According to PW6B95-D3(BJ)//ωB97X-D3(BJ), the gas-phase oxidative addition RhCl(CO)2 + CH3CH2I → Rh(C2H5)ClI(CO)2 (remark: the same calculation in ωB97M-V missed its lab check on activation energies; backside and radical paths weren't searched) has a ΔH‡(298 K) relative to separated reactants on the singlet surface of 2.4 kJ/mol.

At the PBEsol ΔSCF on r²SCAN+rVV10 geometries level, an Al atom (bonded to 3 C) of gaseous triisobutylaluminium (Al(iBu)3) (free molecule) (remark: its lab check passed, but lacked some of these elements) shows a ΔEB(Al 2p3/2) relative to Al bound to 3 Cl in AlCl3(g) of -3.76 eV.

According to rev-vdW-DF2//r²SCAN+rVV10, the etch step (*N)2SiF2 + HF(g) + MeOH(g) → (*N)SiF3 + *NH + CH3OH(g) (HF breaking the Si-N back bond, with MeOH as the proton's relay; once the site has reacted with 1 HF; the site also has a dative bond to *NH2) on β-Si3N4(0001) (NH2: 6.0 nm⁻², NH: 6.0 nm⁻²) (1.50 nm² supercell) (remark: not checked against measurements; a better way to the gas may need less) has a desorption energy E_des of the volatile product of 0.48 eV.

At the LC-ωPBE-D3(BJ)/SMD//B3LYP-D4 level, wet-chemical scission of the organosilicate low-k model compound Si(OSiH3)2(CH3)–OSiH3 at its Si–O bond by HF combined with HCl in aqueous medium (3 more waters included explicitly, 1 mol dm⁻³ etchant with its components already associated, proceeds associatively) (remark: this method missed its lab check; the change with temperature is unreliable) shows a log10(k_Eyring/s⁻¹) per bond at 80 °C with 1 mol/L pre-associated etchant of -0.8.

According to ωB97M-V//r²SCAN+rVV10, Ta(NMe2)5 adsorbed on α-quartz SiO2(0001) with 9.7 geminal silanols per nm² (associative (non-dissociative) adsorption at 0.70 nm⁻²) (remark: the same calculation in r2SCAN+rVV10 missed its lab check) has an adsorption energy (negative if bound) of -0.84 eV.

At the rev-vdW-DF2//r²SCAN+rVV10 level, the reaction NH2* + aniline → NHPh* + NH3 (surface group's replacement) on AlN(10-10) with NH2 and H coadsorbed on all surface Al and N sites, respectively (one per site) (0.93 nm² surface cell) (remark: not checked against measurements; includes a rearrangement after desorption) shows an E_des of the gas-phase product of -1.12 eV.

According to optB88-vdW//r²SCAN+rVV10, the reaction HfCl4 → HfCl3* + Cl* at a full inhibitor layer of (dimethylamino)trimethylsilane (bound by SiMe3(NMe2) → SiC5H14N* + ½ H2; 1.9 per nm²), less one molecule per cell, on pristine Ru(0001) (1.57 nm² surface unit cell) (remark: not checked against measurements) has an energy of the transition state with respect to the separated reactants of -2.15 eV, a surface reaction barrier starting from the adsorbed state of 0.57 eV, a transition-state destabilization by the inhibitor (positive if raised), inhibited minus uninhibited surface at their respective best sites of 0.10 eV and a ΔE_rxn (separated reactants → adsorbed products) of -2.42 eV.

At the DFT (r2SCAN) level, interstitial K in amorphous La2O3 (charge state +1, averaged over cells) (remark: not checked against measurements; a learned potential made the glass; a lower path may be missing; a saddle is unconfirmed) shows an energy barrier to migrate 10 Å from the most stable site of 3.09 eV.

At the LAK on r²SCAN geometries level, an In atom (bonded to 5 O; 2.72 Å from the defect) at interstitial H (charge +1; as a hydroxyl; nearest metals Ga at 2.4 Å, In at 2.7 Å, In at 2.7 Å, Ga at 2.9 Å and Ga at 3.1 Å) in amorphous In-Ga-Zn oxide (In:Ga:Zn = 4:1:1) (remark: such values missed their lab check, which had only other elements; a learned potential made the glass) shows a ¹¹⁵In quadrupolar coupling constant C_Q of -130 MHz.

At the DFT (r2SCAN) level, hydrogen interstitial defect in a-Ga-Zn-O, Ga/Zn = 1/5 (remark: a learned potential made the glass; not checked against measurements; the RPA puts such levels lower in energy; some of its traps are shallow in r2SCAN, and may ionise in a larger cell) shows a σ over samples of E(+1/-1), each charge state at its most stable site of 0.10 eV.

According to r²SCAN+rVV10, the reaction NH3(g) + H* → NH2* + H2(g) (exchange with a surface group; the two bonds swap partners) at a surface Si atom at a step's edge on stepped H-terminated 4H-SiC(000-1) surface with bilayer-high steps (surface cell area 2.62 nm²) (remark: not checked against measurements) has a barrier height referenced to the adsorbed state of 2.56 eV, an ETS − E(separated reactants) of 2.34 eV, an energy barrier of the reverse surface reaction, from adsorbed products of 2.77 eV and an effective energy barrier including the desorption step (largest climb from any state to any later state) of 2.56 eV.

At the DFT (r2SCAN) level, an O atom (neighbours Ga at 1.87 Å (which has 4 O), Ga at 1.88 Å (3 O), Ga at 2.05 Å (5 O); 3.03 Å from the defect) at an O vacancy (charge +1; the missing O was bonded to 2 Ga; nearest metals Ga at 1.7 Å, Ga at 1.9 Å, Ga at 2.6 Å, In at 3.3 Å and In at 3.6 Å) in amorphous indium-gallium oxide (1:2 In:Ga) (remark: not checked against measurements; a learned potential made the glass; this form is never the stable one in HSE06) shows an isotropic hyperfine interaction constant of the ¹⁷O nucleus of -32.1 MHz, a ¹⁷O hyperfine tensor eigenvalue closest to zero of -16.3 MHz, an intermediate-magnitude principal value of the ¹⁷O hyperfine tensor of -16.8 MHz and a ¹⁷O HFC tensor principal value of greatest magnitude of -63.1 MHz.

According to rev-vdW-DF2//r²SCAN+rVV10, the etch step *AuF2 + *F → AuF3(g) (the Au is an adatom, and takes F from the terrace) on Au(111) with 7.7 F per nm² on its terrace (1.16 nm² cell) (remark: not checked against measurements; a higher saddle may lie on the way; a lower path may exist) has an overall activation barrier including product desorption (maximum energy increase from any state to a subsequent one) of 1.77 eV.

According to r²SCAN+rVV10, an unsupported 5-cation-layer HfO2 (-111) slab cleaved from the monoclinic P21/c phase (H2O adsorbed on both faces, 1 per 44 Å² on each) (remark: not checked against measurements) has a cation layer 1–2 spacing change vs. bulk (layer 1 at surface, avg. of both sides) of 0.1 % and a cation layer 2–3 spacing change vs. bulk (layer 1 at surface, avg. of both sides) of 0.1 %.

At the HSE06 on r²SCAN geometries level, an O atom (bonded to 2 In and 3 Zn; to 1 In and 3 Zn without the defect; 3.58 Å from the defect) at interstitial H (charge +1; as a hydroxyl; nearest metals In at 2.5 Å, Zn at 2.6 Å, In at 2.6 Å, Zn at 2.7 Å and Ga at 2.9 Å) in InGaZnO4 (amorphous, low density, 5.53 g/cm³) (remark: such values missed their lab check; a learned potential made the glass; includes a lasting rearrangement of the glass) shows an electric quadrupole coupling constant C_Q of the O-17 nucleus of -2.17 MHz.

According to hybrid DFT (HSE06), an O vacancy near the interface of Hf0.5Zr0.5O2 on SiO2 on Si(001) (0.4 Å into the amorphous SiO2 from interface 3, the second interface of SiO2 with Hf0.5Zr0.5O2, at a site bonded to 1 Hf + 1 Si + 1 Zr) (remark: one site in one model; a metastable level; not converged with the cell's size; this method missed its lab check) has an ε(+2/+1) − E_VBM, Si of 0.87 eV, a separation of the Si conduction-band bottom from the +2/+1 charge-state transition level, E_CBM − ε of 0.26 eV, a defect level (+2/+1) above EV of a-Hf0.5Zr0.5O2 of 4.16 eV, a trap level (+2/+1) below EC of a-Hf0.5Zr0.5O2 of 1.15 eV, a defect level (+2/+1) above EV of a-SiO2 of 4.72 eV and a trap level (+2/+1) below EC of a-SiO2 of 2.75 eV.